First-principles data

GGA-PBE gives a (010) slab of disodium selenate in Fddd (7.8 Å film) a theoretical band gap of 3.19 eV.

r²SCAN+rVV10 predicts that a (001) film of AuNiSn (about 12 Å thick, with In for the outermost Sn) has a vacuum work function of 4.24 eV.